Computed values

According to DFT-r2SCAN, PuNi3-type GdFe3 (R-3m) has an average Gd Bader charge of 1.26 e and an average Fe Bader charge of -0.42 e.
According to DFT-r2SCAN, boron carbide (B13C2) has an average B Bader charge of 0.41 e and an average C Bader charge of -2.64 e.
According to DFT-r2SCAN, CaPd2As2 (P4/mmm) has an average Ca Bader charge of 1.47 e, an average Pd Bader charge of -0.27 e and an average As Bader charge of -0.47 e.
According to DFT-r2SCAN, Cs4UO5 (I4/m) has an average Cs Bader charge of 0.82 e, an average U Bader charge of 2.90 e and an average O Bader charge of -1.23 e.
According to DFT-r2SCAN, Sr2MnPd4As3 (P-4m2) has an average Sr Bader charge of 1.41 e, an average Mn Bader charge of 0.75 e, an average Pd Bader charge of -0.54 e and an average As Bader charge of -0.47 e.
At the DFT-r2SCAN level, cubic Laves phase ZrV2 shows an average Zr Bader charge of 0.98 e and an average V Bader charge of -0.49 e.
According to DFT-r2SCAN, Mg6In2N (Fm-3m) has an average Mg Bader charge of 1.45 e, an average In Bader charge of -3.04 e and an average N Bader charge of -2.59 e.
At the DFT-r2SCAN level, V4Rh5As5 (I-4) shows an average V Bader charge of 1.26 e, an average Rh Bader charge of -0.70 e and an average As Bader charge of -0.31 e.
According to DFT-r2SCAN, Ti2FeIr2AgAl2 (P-4m2) has an average Ti Bader charge of 1.47 e, an average Fe Bader charge of -0.51 e, an average Ir Bader charge of -2.68 e, an average Ag Bader charge of -0.74 e and an average Al Bader charge of 1.83 e.
According to r2SCAN+rVV10, PtCrTe4 (P2/m) has an average Pt Bader charge of -0.43 e, an average Cr Bader charge of 0.94 e and an average Te Bader charge of -0.13 e.
According to DFT-r2SCAN, BaSr2Pd9 (R-3m) has an average Ba Bader charge of 1.28 e, an average Sr Bader charge of 1.34 e and an average Pd Bader charge of -0.44 e.
At the r2SCAN+rVV10 level, Tl2TcBr2F4 (C2/m) shows an average Tl Bader charge of 0.82 e, an average Tc Bader charge of 2.10 e, an average Br Bader charge of -0.48 e and an average F Bader charge of -0.70 e.